{"formula": "Au7 Ca2 Zn2", "sg": "#12", "xc": "DFT-r2SCAN", "plasma frequency [eV]": 4.92, "rms Fermi velocity [×10⁵ m/s]": 7.65, "resistivity times mean free path [×10⁻¹⁶ Ω m²]": 16.6, "lowest plasma frequency [eV]": 3.38, "highest plasma frequency [eV]": 6.33, "resistivity times mean free path along best axis [×10⁻¹⁶ Ω m²]": 10.5}